Simulation summary

Calculations on C9H18Cl4N3O2P3 (P-1) with r²SCAN+rVV10 yield a Bader volume averaged over C sites of 8.2 Å^3, a Bader volume averaged over H sites of 6.8 Å^3, a Bader volume averaged over P sites of 4.0 Å^3, a Bader volume averaged over O sites of 14.8 Å^3, a Bader volume averaged over N sites of 18.9 Å^3 and a Bader volume averaged over Cl sites of 32.2 Å^3.